Calculated properties

We ran r²SCAN on Ru_Ni at the (101) twin boundary of MnP-type NiSi (one segregated atom for every 1.01 nm² of boundary) (remark: not checked against measurements) and found that its minimum segregation energy over all sites, relative to a substitutional site in bulk NiSi (negative if bound) is 0.12 eV.